Computed values

CdAs2 (P21/c), (010) surface, 8.0 Å film | PBEsol | γ_surf: 0.42 J/m^2
monoclinic ordered Hf0.8Zr0.2Se2 (C2/m, monoclinic), nanosheet, 2 layers thick | TM | electron affinity χ: 5.02 eV
trigonal Hf5Si4 (P-31m, trigonal), neutral hafnium vacancy (V_Hf) (8-fold site), 54-atom cell, Si-rich growth conditions | rMS-RPBEl (remark: doubtful: it includes the strain energy of another functional's geometry) | formation energy E_f: 1.68 eV
Mn4Rh8Al3Si (Pm-3m) | PBEsol | volume: 13.2 Å³/atom